DFT results

1. CaRhPtGe₂ (calcium rhodium platinum germanide) [I4̄m2]: r2SCAN reflectivity for light of wavelength 450 nm 41 %, reflectivity for light of wavelength 550 nm 45 %, reflectivity for light of wavelength 633 nm 55 %, reflectivity for light of wavelength 650 nm 56 %
2. C₁₀H₈Cl₂N₈Zn [Cc]: r2SCAN+rVV10 me* (⊥ ab) 7.2 mₑ, electron m* (∥ b) 8.0 mₑ, a-axis electron effective mass 19 mₑ
3. RbMn(CO₃)₂ [P1̄]: r2SCAN+U volume 13.1 Å3/atom
4. V6MnFe [I4/mmm]: r2SCAN logarithmic volume derivative of the magnetic moment 5.02, bulk modulus −V(∂P/∂V) 119 GPa
5. Mn₂HfTaO₈ (manganese hafnium tantalum oxide) [Cmmm]: r2SCAN+U ⟨V_Bader⟩(Mn) 7.4 Å3, ⟨V_Bader⟩(Hf) 9.8 Å3, ⟨V_Bader⟩(Ta) 8.9 Å3, ⟨V_Bader⟩(O) 12.4 Å3
6. Rb₂CeO₃ (rubidium cerium oxide) [C2/m]: r2SCAN shifted to the HSE06 gap long-wavelength limit of the optical refractive index n∞ 1.88, ε∞ 3.54, refractive index n (λ = 589 nm) 1.93, birefringence Δn at long wavelengths 0.087, birefringence value (Δn) at λ = 589 nm 0.105, reciprocal dispersive power 22
7. Pr-Hg compound PrHg [Pm3̄m]: r2SCAN σ_abs/V for a small spherical nanoparticle in water at λ = 400–700 nm 18 μm²/μm³, σ_abs/V for a small spherical nanoparticle in water at λ = 700–1350 nm 5.7 μm²/μm³
8. Sr₂Sn₃O₈ (strontium tin oxide) [P6₃mc]: r2SCAN bulk modulus divided by modulus of rigidity 3.58, speed of longitudinal sound waves 5.20 km/s, transverse acoustic velocity 2.35 km/s, average acoustic velocity 2.65 km/s, Debye temperature (ΘD) 316 K, minimum phonon thermal conductivity 0.89 W/m·K
9. NaAg2ZnBr6 [C2/c]: r2SCAN+rVV10 theoretical full band gap of the gapped spin channel 2.87 eV
10. Na₃CmI₆ [C2]: r2SCAN+rVV10 electron density-of-states effective mass 21 mₑ, conduction band effective density of states Nc at 300 K 2.4e+21 cm^-3, energy separation to the next conduction band of the same spin 0.07 eV, exchange splitting between the conduction band minima of the two spin channels 0.77 eV, valence-band hole effective mass 1.5 mₑ, DOS effective mass m*_DOS (holes) 1.3 mₑ
11. HoAl₃Cl₁₂ (holmium aluminum chloride) [P3₁12]: r2SCAN+rVV10 first-neighbor distance r(Al–Cl) 2.09 Å, first-neighbor distance r(Ho–Cl) 2.71 Å
12. AcAm₃N₄ (actinium americium nitride) [Cmmm]: r2SCAN first-neighbor distance r(Am–N) 2.44 Å, first-neighbor distance r(Ac–N) 2.69 Å